Calculated properties

Crystal	System	Theory	Remark	Result
hydroxylated monoclinic HfO2(-111) with 2.3 singly coordinated (terminal) OH, 2.3 bridging OH and 2.3 H2O per nm²	reaction O-H* + AlMe3 → O-AlMe2* + CH4 (first ligand exchange), slab model with a 1.31 nm² lateral cell	ωB97M-V//r2SCAN+rVV10	not checked against measurements; other bonds change too	pre-reaction adsorption energy, negative when bound -1.63 eV
β-Si3N4(0001) with NH2 at 6.0 × 10¹⁴ cm⁻² and NH at 6.0 × 10¹⁴ cm⁻²	reaction N-H* + Mg(EtCp)2 → N-Mg(EtCp)* + EtCpH (first ligand exchange), simulation box cross-sectional area: 1.50 nm2	HSE06-D3(BJ)//r2SCAN+rVV10 with a ωB97M-V cluster correction	not checked against measurements; a ligand has slipped in that state	reactant E_ad (negative for exothermic adsorption) -0.88 eV
amorphous SiO2 slab terminated with OH at an areal density of 4.1 nm⁻²	etch step (*O)2SiF2 + SF4(g) → (*O)SiF3 + *OSF3 (SF4 breaking the Si-O back bond; once the site has reacted with 1 HF), cleavage of the 1.61 Å bond of the Si initially coordinated by F at 1.57 and 1.58 Å and O at 1.59 and 1.61 Å, cell area 1.45 nm²	HSE06-D3(BJ)//r2SCAN+rVV10 with a ωB97M-V cluster correction	not checked against measurements; one patch of a glass that a learned potential made; one site of one small amorphous model; the surface is metastable, as it has a lower form	initial-state adsorption energy E_ad (negative for binding) -0.57 eV; reaction energy ΔE_r (product relative to isolated reactants) -0.28 eV
fluorinated In2O3(111) surface of the bixbyite phase at a F coverage of 3.4 nm⁻²	ligand transfer F* + SOCl2 → Cl* + SOFCl, which hands Cl to a top In atom (originally bonded to 3 O and 3 F), periodic surface cell, 1.78 nm² in area	r2SCAN+rVV10	not checked against measurements; the reagent may bind far more strongly at the surface's O	binding energy of the reactant on the surface before reaction (negative if bound) -0.99 eV
Ge(111) with a single hydrogen atom chemisorbed on each first-layer germanium atom	etch step Cl2(g) → Cl (on a further Ge) + Cl (on a further Ge), with the surface's Ge-Ge and Ge-Ge parted, and Ge-H formed (the first reaction of Cl2 near the Ge-Ge back bond of (*Ge)GeCl3; once the site has reacted with 2 HCl), simulation box with 1.25 nm² in-plane area	RPBE//r2SCAN+rVV10	not checked against measurements	initial-state adsorption energy E_ad (negative for binding) 0.28 eV; reaction energy ΔE_r (product relative to isolated reactants) -0.28 eV
clean Si(001)-(2×1)	reaction GeH3CH3(g) → GeH2CH3* + H* (dissociative adsorption) at facing atoms of two dimer rows (bare Si and bare Si), slab model with a 2.36 nm² lateral cell	rev-vdW-DF2//r2SCAN+rVV10	not checked against measurements	pre-reaction adsorption energy, negative when bound -0.61 eV
H-covered GaN(0001) surface with (2×2) periodicity and N adatoms	reaction Zn(C2H5)2(g) + H* → ZnC2H5* + C2H6(g) (exchange with a surface group; the molecule's C atom bonds to the surface group's H atom, and the rest of the molecule stays on the surface) at a surface N adatom, slab model with a 1.05 nm² lateral cell	RPBE//r2SCAN+rVV10	not checked against measurements	pre-reaction adsorption energy, negative when bound 0.54 eV; reaction energy from separated reactants to separated products -0.69 eV; energy change from separated reactants to products still adsorbed on the surface -0.44 eV; desorption energy of the volatile product -0.25 eV
bare MgO(100)	reaction AlMe3 → AlMe2* + Me* (dissociative adsorption), 1.41 nm² cell	ωB97M-V//r2SCAN+rVV10	not checked against measurements	pre-reaction adsorption energy, negative when bound -2.01 eV; ΔE_rxn from the separated reactants to the product 0.05 eV
F-covered monoclinic ZrO2(-111), 18.0 F atoms/nm²	ligand transfer F* + SiCl4 → Cl* + SiFCl3, which hands Cl to a top Zr atom (originally bonded to 5 F and 3 O; already with 2 Cl in place of as many F), periodic surface cell, 1.33 nm² in area	r2SCAN+rVV10	not checked against measurements; the starting surface has a lower form; the surface is metastable, as it has a lower form	binding energy of the reactant on the surface before reaction (negative if bound) -0.48 eV; reaction energy from the separated reactants to the separated products 0.26 eV; reaction energy with products still adsorbed, relative to the separated reactants -0.11 eV; energy to desorb the gaseous product 0.37 eV
clean GaP (001) 2×4 mixed-dimer structure	reaction Si2H6(g) → SiH3* + SiH3* (dissociative adsorption; SiH3 goes to the Ga atom and SiH3 to the P atom) at the two atoms of one dimer (bare Ga and bare P), simulation box cross-sectional area: 2.36 nm2	RPBE//r2SCAN+rVV10	not checked against measurements	reactant E_ad (negative for exothermic adsorption) 0.19 eV; reaction energy from the separated reactants to the product, at the best site found -0.65 eV
amorphous Ta2O5 with an areal OH density of 4.7 groups/nm²	reaction O-Zr(NEtMe)3* + H2O → O-Zr(NEtMe)2(OH)* + HNEtMe (co-reactant's ligand exchange; following O-H* + Zr(NEtMe)4 → O-Zr(NEtMe)3* + HNEtMe; the grafted Zr is bonded to one O and one OH of the surface), slab model with a 1.27 nm² lateral cell	r2SCAN+rVV10	not checked against measurements; one patch of a glass that a learned potential made	pre-reaction adsorption energy, negative when bound -0.84 eV; reaction energy ΔE, separated reactants → separated products, at the most favorable site found -0.76 eV
4H-SiC(0001), with one OH on each top Si atom	reaction O-H* + Ti(NMe2)4 → O-Ti(NMe2)3* + HNMe2 (first ligand exchange), 0.98 nm² cell	ωB97M-V//r2SCAN+rVV10	not checked against measurements; on the hexagonally stacked one of this polytype's two terraces	pre-reaction adsorption energy, negative when bound -0.82 eV; reaction energy from separated reactants to separated products -1.13 eV; energy change from separated reactants to products still adsorbed on the surface -0.84 eV